DFT results

Q: What does GGA-PBE give for the (100) surface plane of PdNiSi2 (space group Pmn21, No. 31) (10.2 Å thick film) (remark: doubtful: it includes the strain energy of another functional's geometry)?
A: The surface energy γ is 1.53 J m⁻².

Q: What does PBE0@PBE give for the (11-20) surface of CdHgS2 (space group R3m) (10.5 Å film)?
A: The theoretical smallest direct gap is 2.425 eV.

Task: estimate the PBE+D4 result for ordered SiAs0.5P0.5 (space group Cm, No. 8) (remark: doubtful: it includes the strain energy of another functional's geometry).
Answer: formation energy per atom -0.10 eV per atom

Task: estimate the r²SCAN result for a (10-10)-oriented slab of ZnS (around 13 angstroms thick, outermost sulfur swapped out for oxygen).
Answer: ionization energy 5.80 eV

Task: estimate the GGA-PBE result for the (110) surface plane of FePt2Hg (space group P4/mmm, No. 123) (8.1 Å thick film).
Answer: workfunction 4.79 eV

Task: estimate the GGA-PBEsol result for ordered PbTe0.5Se0.5 (space group P4/mmm, No. 123).
Answer: E_mix (ref. PbSe and PbTe, both Fm-3m) 31.60 meV per atom

Task: estimate the HSE result for the (11-20) surface plane of ordered Sc0.5Al0.5N (space group P3m1, No. 156) (6.7 Å thick film).
Answer: theoretical energy gap 3.21 eV

Q: What does DFT-LDA give for the (010) surface plane of Cd2HgSTe2 (space group Imm2, No. 44) (6.7 Å thick film)?
A: The ionization energy is 5.25 eV.